Task: estimate the MACE-MPA-0 (machine-learned potential) result for Br substituting for Se (6-fold site) in Nb6SnSe8 (space group P-3) (1 in 16).
Answer: substitution energy 1.3 eV

Q: What does GGA-PBEsol give for the neutral point defect Va_Ag in Pd₅Ag₄ (space group I4/mmm) (27-atom cell, Ag-rich)?
A: The defect formation energy is 1.5 eV.

Q: What does r²SCAN+SOC give for Ga substituting for Pd (site 1 of 4) in Pd20Te7 (space group R-3) (1 in 20) (remark: doubtful: it includes the strain energy of another functional's geometry)?
A: The substitution energy is -0.3 eV.

Q: What does TM give for Ag₅Cu₃ (space group Cm)?
A: The density of states within about 0.4 eV of the Fermi level is 0.292 states/eV per atom.